Computed values

| Crystal | Case | Theory | Remark | Formation energy (charge -1) [eV] |
|---|---|---|---|---|
| interstitial Cl in amorphous In-Ga-Zn-O with an In:Ga:Zn atomic ratio of 1:4:1 | site-averaged, EF at the CBM, relative to ½Cl2 | HSE06 (relaxed in HSE06) | a learned potential made the glass; not checked against measurements | -0.84 |